formula	symmetry	method	result
Sc5Rh3	P63/mcm	r²SCAN	3d orbital population per Sc atom (occupied states) 1.8; occupied Sc 3d band centre relative to E$_F$ -2.04 eV; 4d orbital population per Rh atom (occupied states) 8.5; occupied Rh 4d band centre relative to E$_F$ -2.80 eV
ZnMnAl$_4$Se$_8$	#5	r²SCAN	elastic constant C$_{46}$ 0.0 GPa